SevenNet-l3i5 (machine-learned potential) predicts that FeIrNi (I4mm, no. 107) (remark: doubtful: it relaxed to a cell whose proportions differ from the given one's by over 8%) has a Voigt–Reuss–Hill shear modulus of 85.46 GPa, a VRH Young's modulus of 224.6 GPa, an elastic tensor component C11 of 274.4 GPa, an elastic tensor component C12 of 128.8 GPa, an elastic tensor component C13 of 180.4 GPa and an elastic tensor component C33 of 308.2 GPa.
PBEsol gives IrCd2 (Fm-3m, no. 225) an enthalpy of formation of 0.36 eV per atom.